Calculated properties

Compound	Symmetry	System	Theory	Remark	Result
(10-10) face of α-quartz SiO2 carrying 7.6 vicinal silanol groups per nm²	-	etch step (*O)3SiF + Cl2(g) → (*O)2SiClF + *OCl (Cl2 breaking the Si-O back bond), 1.31 nm² supercell	rev-vdW-DF2//r²SCAN+rVV10	not checked against measurements; the reference surface relaxed to a lower form	adsorption energy E_ads before reaction (negative = exothermic) -0.33 eV; energy of reaction (infinitely separated reactants to product) 2.39 eV; reaction energy ΔE at the best site identified (product minus isolated reactants) 1.66 eV
bond cleavage in CH3OH* to yield CH3O* and H* on Rh(111) with an acetylacetonate adlayer of 1.3 ligands nm⁻²	-	1.57 nm² cell, acac: acetylacetonate	r²SCAN+rVV10//rev-vdW-DF2	the same calculation in rev-vdW-DF2 missed its lab check on clean surfaces' barriers; the slab's lower magnetic state isn't used	forward activation barrier from the adsorbed reactant 0.98 eV; reverse barrier referenced to the products adsorbed separately 1.10 eV
orthorhombic TiSi	Pnma, No. 62	solute Nb atoms, element-rich limits at μi = μi(pure element) or where a vacancy formation energy reaches zero, other compounds neglected	PBEsol on r²SCAN geometries	not checked against measurements; this route is in doubt	equilibrium interstitial diffusion activation energy Q in the Ti-rich limit, measured from its lowest-energy site 6.37 eV; equilibrium interstitial diffusion activation energy Q in the Si-rich limit, measured from its lowest-energy site 8.08 eV
alpha-Al2O3	-	N replacing O adjacent to Zr replacing Al, charge -1, spin 1/2, about C1 symmetry, nucleus: N with 3 Al at 1.83 to 1.92 Å and 1 Zr at 2.06 Å, part of the defect, 2.06 Å from the atom with the most spin	PBEsol on HSE06 geometries	-	¹⁴N isotropic hyperfine coupling constant -1.20 MHz; nitrogen-14 anisotropic hyperfine parameter (A∥ − a)/2 0.26 MHz; quadrupolar coupling constant CQ for nitrogen-14 -1.32 MHz; Voronoi atomic spin population ρ -0.003 electrons